When hexagonal SrIr2In9 in P6/mmm, No. 191 ((11-20) in-plane biaxial strain of +1.2%) is calculated with r²SCAN, the mean density of states in a window of roughly ±0.4 eV centred on EF is 0.253 states/eV per atom, the E(ε) − E(0) is 2.163 meV/atom and the ⟨σ∥⟩ (tension positive) is 1.184 GPa.
When Ag2CdSnS4 in Ama2 (on the lattice of Ag2ZnSnS4) is calculated with evGW0@r²SCAN, the calculated smallest direct gap is 0.976 eV.
We ran GGA-PBEsol on orthorhombic ordered Ba0.25Ca0.75S in Cmmm, No. 65 (remark: doubtful) and found that its effective mass of electrons is 0.42 m_0.
We ran r²SCAN on trigonal Hf6N6TeS2 in P-31m, No. 162 and found that its bulk elastic modulus is 167 GPa.
When monoclinic CaMg5Se6 in C2/m, No. 12 ((100) in-plane biaxial strain of +1.6%) is calculated with PET-MAD-S 1.6 (machine-learned potential), the E(ε) − E(0) is 4.285 meV/atom and the ⟨σ∥⟩ (tension positive) is 1.985 GPa.
We ran r²SCAN+rVV10 on orthorhombic Ni5PtSi3 in Amm2, No. 38 and found that its E_f is -0.53 eV per atom.
We ran GGA-PBEsol on rhombohedral BiAlCl6 in R-3, No. 148 and found that its median energy of optical excitations is 5.833 eV.
We ran PET-MAD-S 1.6 (machine-learned potential) on rhombohedral Pb6CdSTe6 in R3m, No. 160 ((0001) in-plane biaxial strain of +0.5%) and found that its E(ε) − E(0) is 0.324 meV/atom and its ⟨σ∥⟩ (tension positive) is 0.300 GPa.
When monoclinic Al2Ga2N2PAs in Pm, No. 6 is calculated with HSE, the calculated band-gap energy is 0.00 eV.
We ran GGA-PBEsol on Ni3In2Bi in P6/mmm and found that its mean density of states in a window of roughly ±0.2 eV centred on EF is 0.693 states/eV per atom.
When Al2Bi2Se5 in P-3m1 is calculated with r²SCAN+rVV10, the volume is 24.5 Å^3/atom.
When trigonal Zr2HfS2Se4 in P3m1, No. 156 is calculated with r²SCAN+rVV10, the cell length a is 3.736 Å, the unit cell dimension c is 18.27 Å, the calculated density is 5.570 g/cm³, the mean nearest-neighbor separation is 2.628 Å, the smallest first-neighbour distance of hafnium is 2.550 Å and the longest Hf bond length in the first coordination shell is 2.676 Å.
We ran r²SCAN on tetragonal Mg2NaAlSe4 in I-42m, No. 121 and found that its effective mass of electrons is 0.23 m_0.
We ran GGA-PBEsol on tetragonal Mn3AuN in P-4m2, No. 115 and found that its volume is 11.7 Å^3/atom.
We ran LDA on trigonal CaPb2S3 in P-3m1, No. 164 and found that its directionally averaged hole effective mass (harmonic mean) is 0.217 m_0, its GH is 35.99 GPa, its modulus of elasticity (Hill average) is 91.37 GPa, its C11 is 109.2 GPa, its C12 is 35.35 GPa and its C13 is 51.45 GPa.
We ran r²SCAN on Ta2CoSi2 in P4/mbm and found that its calculated density is 11.29 g/cm³, its mean nearest-neighbor separation is 2.402 Å, its cell length a is 5.936 Å, its unit cell dimension c is 3.983 Å and its average Co-site bond length (4 nearest neighbors) is 2.294 Å.
We ran GGA-PBEsol on trigonal RuAgCo in P3m1, No. 156 (same cell size and shape as RuIrCo) and found that its mean nearest-neighbor separation is 2.525 Å and its average Ag-site bond length (12 nearest neighbors) is 2.649 Å.
When tetragonal bismuth orthophosphate (BiPO4) in I41/a, No. 88 is calculated with HSE, the calculated smallest direct gap is 5.135 eV and the directionally averaged hole effective mass (harmonic mean) is 0.975 m_0.
We ran HSE on tetragonal Mn2CoInN in P4/mmm, No. 123 ((001) in-plane biaxial strain of +1%) and found that its calculated band-gap energy is 0.00 eV.
We ran optB88-vdW on Nb4Al in Fmmm (remark: doubtful: it includes the strain energy of another functional's geometry) and found that its E_f is -0.10 eV per atom.
When rhombohedral Hf2CrMn3 in R-3m, No. 166 ((10-10) in-plane biaxial strain of -1.2%) is calculated with PBEsol+DMFT, the largest screened d-shell local moment in the paramagnetic phase is 0.689 μ_B, the maximum short-time (τ = 0) d-shell moment is 2.126 μ_B and the mass enhancement factor is 1.621.
We ran LDA on cubic Co3Si in Fm-3m, No. 225 and found that its mean density of states in a window of roughly ±0.2 eV centred on EF is 1.793 states/eV per atom, its ⟨vF⟩ is 1.684 10⁵ m/s, its spin polarization ratio near the Fermi energy is -73.44 % and its max. atomic spin moment ms is 1.315 μ_B.
We ran rev-vdW-DF2 on monoclinic HF3 in P21/m, No. 11 (remark: doubtful) and found that its calculated band-gap energy is 2.60 eV.
We ran optPBE-vdW on CuP2MoSe6 in C2/m (remark: doubtful: it includes the strain energy of another functional's geometry) and found that its E_f is -0.08 eV per atom.
When monoclinic Ge6SSe4Te in Cm, No. 8 is calculated with PET-OMAD-S (machine-learned potential), the volume is 22.4 Å^3/atom.
We ran MN12-L on rhombohedral tantalum disulphide (TaS2) in R-3m, No. 166 (shear strain of +1.5% between the [11-20] and [0001] directions) and found that its mean density of states in a window of roughly ±0.2 eV centred on EF is 0.495 states/eV per atom and its ⟨vF⟩ is 5.357 10⁵ m/s.
When rhombohedral CsNa2As in R-3m, No. 166 is calculated with GGA-PBEsol, the bulk elastic modulus is 13 GPa.
When orthorhombic Mo4Ir2PtAg in Pmm2, No. 25 ((001) in-plane biaxial strain of +2.25%) is calculated with r²SCAN, the mean density of states in a window of roughly ±0.2 eV centred on EF is 0.567 states/eV per atom, the E(ε) − E(0) is 25.71 meV/atom and the ⟨σ∥⟩ (tension positive) is 11.79 GPa.
We ran PET-MAD-S 1.6 (machine-learned potential) on CaAg2GeS4 in I-42m (-1% uniaxial strain along [001]) and found that its E(ε) − E(0) is 0.383 meV/atom and its tension-positive uniaxial stress is -0.575 GPa.
When monoclinic Li2SiSe3 in Cc, No. 9 is calculated with GGA-PBEsol, the average Li-site bond length (4 nearest neighbors) is 2.552 Å.
When orthorhombic dimagnesium tricarbide (Mg2C3) in Pnnm, No. 58 (at p = 6 GPa) is calculated with r²SCAN, the effective mass of electrons is 0.46 m_0.
When β1-Cu3Al ((110) in-plane biaxial strain of -0.75%) is calculated with r²SCAN, the volume is 12.0 Å^3/atom.